Computed values

vdW-DF2 predicts that trigonal ordered Cs$_{1.5}$Rb$_{1.5}$Bi (space group P3m1) ((0001) in-plane biaxial strain of +1.6%, no out-of-plane cell relaxation) has a density of states within about 0.2 eV of the Fermi level of 0.795 states/eV per atom.
DFT (r2SCAN) predicts that cubic MgPd$_2$Ag (space group Fm$\bar{3}$m) has a bulk modulus of 123 GPa.
rev-vdW-DF2 predicts that rhombohedral ordered In$_{0.75}$Ga$_{0.25}$Se (space group R3m) (biaxially strained by -1% in the (0001) plane) has an electron effective mass of 0.07 m_e.
r2SCAN+SOC gives cubic ZrOs$_2$Sn (space group Fm$\bar{3}$m) an electron effective mass of 0.87 m_e.